{"formula": "single Pt atom adsorbed at the B step edge (triangular microfacet) of Zr(0001)", "xc": "transition-state theory on RPBE with PBEsol's prefactor", "remark": "the same calculation in r2SCAN+rVV10 missed its lab check on barriers; the program warned about an electronic state; the slab's magnetism may be an artefact", "rate constant k(25 °C) per path for hops along the step's lower edge [s⁻¹]": 8.7e+09, "rate constant k(100 °C) per path for hops along the step's lower edge [s⁻¹]": 2.4e+10}
{"formula": "a single Re adatom at a B step (with a triangular microfacet) of Re(0001)", "xc": "transition-state theory on RPBE with r2SCAN+rVV10's prefactor", "remark": "the same calculation in r2SCAN+rVV10 missed its lab check on barriers", "rate constant k(25 °C) per path for hops along the step's lower edge [s⁻¹]": 1300, "rate constant k(100 °C) per path for hops along the step's lower edge [s⁻¹]": 88000, "rate constant k(250 °C) per path for hops along the step's lower edge [s⁻¹]": 1.1e+07, "rate constant k(400 °C) per path for hops along the step's lower edge [s⁻¹]": 1.5e+08}